[optB88-vdW//r2SCAN+rVV10] TiN(111), with a full layer of O in the places of the next N, and H on one O in three, reaction O-H* + SiMe2(NMe2)2 → O-SiMe2(NMe2)* + HNMe2 (SiMe2(NMe2)2 = bis(dimethylamino)dimethylsilane), 0.93 nm² cell (remark: not checked against measurements): reaction energy from the separated reactants to the separated products = -1.13 eV
[rev-vdW-DF2] CH3OH* ⟶ CH3O* + H* at the Si-terminated (011) facet of IrSi (lattice constants b < a < c) (remark: not checked against measurements): ΔE of reaction with adsorbates at infinite separation = -0.77 eV
[optB88-vdW//rev-vdW-DF2] scission of surface-bound MoO(CH3)F3 into surface-bound MoOF3 and CH3 on Mo(110) (remark: this method puts whole depositions too far uphill): ΔE of reaction with adsorbates at infinite separation = -0.66 eV
[r2SCAN+rVV10//rev-vdW-DF2] CHOH(ads) → HCO(ads) + H(ads) on the Ir(211) surface (remark: not checked against measurements): ΔE of reaction with adsorbates at infinite separation = -0.68 eV
[r2SCAN+rVV10] bare rutile SnO2(110), etch step CHF3(g) → CF2 (near the surface, with no covalent bond to it) + F (on 1 Sn) + H (on 1 O) (CHF3 breaking its C-F bond), 1.29 nm² cell (remark: not checked against measurements; sensitive to the slab's thickness; the product is barely a minimum): ΔE_rxn from isolated reactants to product = -0.09 eV
[optB88-vdW//rev-vdW-DF2] dissociation of adsorbed SiBrN(CH3)2 into adsorbed N(CH3)2 and SiBr on the Si-terminated C54 TiSi2(111) surface (remark: not checked against measurements): ΔE of reaction with adsorbates at infinite separation = 0.23 eV
[HSE06-D3(BJ)//r2SCAN+rVV10] hydroxylated monoclinic ZrO2(-111), with 4.5 bridging OH per nm², reaction O-H* + HfCl4 → O-HfCl3* + HCl at a full inhibitor layer of butylphosphonic acid (bound by BuPO3H2 + OH* → PC4H10O3* + H2O; 4.5 per nm²), less one molecule per cell,, 1.33 nm² cell (remark: not checked against measurements; other bonds change too; the reference layer relaxed to a lower form): E(adsorbed products) − E(separated reactants) = -0.23 eV
[RPBE//rev-vdW-DF2] reaction Al(CH3CH(CH2)CH3)(N(CH3)2)* → Al(N(CH3)2)* + CH3CH(CH2)CH3* on Al-terminated Al3Ta(110) (remark: this method puts whole depositions too far uphill): ΔE of reaction with adsorbates at infinite separation = 0.75 eV